Simulation summary

HSE06 on r2SCAN geometries gives an In atom (neighbours O at 2.08, 2.12, 2.23, 2.33 and 2.35 Å; nearest metal Ga at 2.83 Å; 3.31 Å from the defect) with the most spin in its sphere at an O vacancy holding one H (charge 0; as H on metal; the missing O was bonded to 1 In, 2 Ga and 1 Zn; nearest metals Ga at 1.8 Å, Zn at 2.1 Å, In at 2.3 Å, Ga at 2.4 Å and In at 3.3 Å) in InGaZnO4 in the amorphous phase (remark: a learned potential made the glass; it may ionize in a larger cell; this form is never the stable one in HSE06) a s contribution to the local spin moment in the PAW sphere of 0.128 electrons, an α minus β p-electron population in the atom's PAW sphere of 0.056 electrons and a spin-up minus spin-down d occupation in the atom's PAW sphere of 0.009 electrons.